Computed values

1. In2AlGaO6 in R3, neutral In-on-Al antisite, 40-atom cell: PBE average outward displacement of the defect's nearest neighbors 0.172 angstrom, largest displacement magnitude among host-lattice atoms 0.226 angstrom
2. LiH2OBr in Cmcm, point defect V_Li (q = 0) (2-fold site), 40-atom cell: PBEsol average outward displacement of the defect's nearest neighbors 0.225 angstrom, largest displacement magnitude among host-lattice atoms 0.228 angstrom
3. InGa4AlP6 in P1, neutral Ga vacancy (site 3 of 4), 24-atom cell: PBEsol average outward displacement of the defect's nearest neighbors -0.114 angstrom, largest displacement magnitude among host-lattice atoms 0.244 angstrom
4. NiAs-type SnCu in P63/mmc, point defect Sn_Cu (q = 0), 32-atom cell: r2SCAN average outward displacement of the defect's nearest neighbors 0.178 angstrom, largest displacement magnitude among host-lattice atoms 0.220 angstrom
5. 2H-MoS2 in P63/mmc, neutral Mo-on-S antisite, 24-atom cell: rev-vdW-DF2 average outward displacement of the defect's nearest neighbors -0.059 angstrom, largest displacement magnitude among host-lattice atoms 0.084 angstrom
6. Bi2FeAlO6 in R3, point defect V_Fe (q = 0), 40-atom cell: PBEsol (remark: not the ground state) average outward displacement of the defect's nearest neighbors 0.134 angstrom, largest displacement magnitude among host-lattice atoms 0.315 angstrom
7. SnSi5C6 in P3m1, point defect V_Si (q = 0) (site 1 of 5), 48-atom cell: PBEsol average outward displacement of the defect's nearest neighbors 0.244 angstrom, largest displacement magnitude among host-lattice atoms 0.373 angstrom
8. CSi7 in P-4m2, point defect V_C (q = 0), 32-atom cell: r2SCAN average outward displacement of the defect's nearest neighbors 0.030 angstrom, largest displacement magnitude among host-lattice atoms 0.335 angstrom